MnAu5Cu (space group P4/mmm) was studied in PBEsol+DMFT, where its largest persistent d-electron local moment in the paramagnet equals 3.970 Bohr magnetons and its largest equal-time local magnetic moment of any d shell equals 4.042 Bohr magnetons.